At the Meep, on r2SCAN+U with the gap of HSE06 level, TaGaSr₂O₆ (No. 87) shows an extinction ratio of the wire grid at 193 nm of 18.1 dB and a WGP transmittance at 193 nm of 10 %.

According to r2SCAN+rVV10, Be₂MgP₂ (No. 164) has a calculated Eg of 1.04 eV.

At the DFT-HSE06 level, Re2SeS3 (P-1) shows a calculated Eg of 1.62 eV.

According to DFT-r2SCAN, MgTe (F-43m) has a shear modulus of elasticity of 14 GPa and a Young's modulus of elasticity of 36 GPa.

At the r2SCAN+rVV10 level, BeZn₂O₃ (No. 36) shows a formation energy per atom of -2.10 eV per atom.

According to DFT-r2SCAN, VAcO₃ (No. 221) has a density of 8.71 g/cm3, an energy above the lowest-energy combination of other phases of 7 meV atom⁻¹, a cohesive energy of the solid of 6.63 eV per atom and a DOS at EF of 0.21 per eV per atom.

According to DFT-r2SCAN, CuScAs2O7 (C2) has a calculated Eg of 0.57 eV.

At the r2SCAN+rVV10 level, ThBa₃S₇ (No. 44) shows a K0 of 51 GPa.

At the DFT-r2SCAN level, Ga₃Cu₂Ca (No. 191) shows a volume of 16.5 Å³ per atom.

According to r2SCAN+U, V₁₃SrO₁₈ (No. 1) has a volume of 10.7 Å³ per atom.

According to DFT-r2SCAN, Ag₂PdCs₂ (No. 166) has a formation energy per atom of -0.02 eV per atom.

At the Meep, on r2SCAN level, Zr6Co16Ge7 (Fm-3m) shows an extinction ratio of the wire grid at 193 nm of 21.9 dB and a WGP transmittance at 193 nm of 28 %.

At the HSEsol level, TlAs₃O₈ (No. 147) shows a magnetic moment per atom of 0.00 Bohr magnetons per atom.

At the DFT-r2SCAN level, Zn₃Au₃Ag₂ (No. 71) shows a K0 of 126 GPa.

According to r2SCAN+rVV10, Y₂GeAs (No. 63) has a volume of 23.6 Å³ per atom.

According to r2SCAN+D4, GeTeS (No. 14) has a shear modulus of elasticity of 11 GPa and a Young's modulus of elasticity of 26 GPa.

At the r2SCANh level, GaTb₃O₆ (No. 36) shows an optical permittivity ε_opt of 3.75, a lowest zone-center optical phonon frequency of 76 cm^-1 and an ω_max(Γ) with LO–TO splitting of 695 cm^-1.

At the DFT-r2SCAN level, CuSn2Sb3 (Cc) shows a formation energy per atom of 0.01 eV per atom.

At the r2SCAN+rVV10 level, Sn₂InTe₃ (No. 164) shows a density of 6.55 g/cm3, an energy above the lowest-energy combination of other phases of 29 meV atom⁻¹, a cohesive energy of the solid of 3.13 eV per atom and a DOS at EF of 0.35 per eV per atom.

At the Boltzmann equation in r2SCAN+rVV10 level, CuCdGaS3 (Cm) shows a ratio of coherence conductivity κc to total lattice thermal conductivity κL at 300 K (BTE with the r2SCAN functional) of 1.00 %, a κL anisotropy (max/min) at 300 K from the r²SCAN phonon BTE of 1.41, a r2SCAN BTE phonon thermal conductivity κph in the direction of poorest heat conduction at 300 K of 5.24 W m-1 K-1, a mean phonon Γ/ω at 300 K (r2SCAN BTE) of 2.00 % and a κl,avg (300 K, phonon BTE, r2SCAN) of 6.21 W m-1 K-1.

According to an independent-particle absorption spectrum (r2SCAN+rVV10, shifted to HSE06's gap), Mg₂TeSe (No. 115) has a calculated energy of the absorption threshold above the fundamental gap of 0.21 eV, a double refraction for 589 nm light of 0.023 and a refractive index n (λ = 589 nm) of 2.30.

At the r2SCAN+U level, V₂Mg₂CuO₈ (No. 14) shows a phonon mean free path at 50% cumulative lattice thermal conductivity at 300 K (BTE, r2SCAN+U) of 56.2 nm and a 4-phonon to total scattering rate ratio τ_4ph⁻¹/τ_tot⁻¹ for heat-carrying modes (phonon BTE, r2SCAN+U, 300 K) of 7.0 %.

According to Boltzmann equation in r2SCAN, WAl₂O₆ (No. 162) has a ratio of coherence conductivity κc to total lattice thermal conductivity κL at 300 K (BTE with the r2SCAN functional) of 1.57 %, a κL anisotropy (max/min) at 300 K from the r²SCAN phonon BTE of 1.21, a lowest directional κL at 300 K (r2SCAN) of 21.4 W m-1 K-1, a mean phonon Γ/ω at 300 K (r2SCAN BTE) of 0.84 % and a κl,avg (300 K, phonon BTE, r2SCAN) of 22.84 W m-1 K-1.

At the Boltzmann equation in r2SCAN+rVV10 level, HgGaSbTe (R3m) shows a ratio of coherence conductivity κc to total lattice thermal conductivity κL at 300 K (BTE with the r2SCAN functional) of 4.13 % and a mean phonon Γ/ω at 300 K (r2SCAN BTE) of 4.49 %.